Calculated properties

r2SCAN+rVV10 run on Tl₈Po₃ (space group C2/m) finished: states at Fermi level with spin-orbit coupling = 0.35 per eV per atom
r²SCAN run on Pd₂InSn₂ (space group Pmmn) finished: states at Fermi level with spin-orbit coupling = 0.31 per eV per atom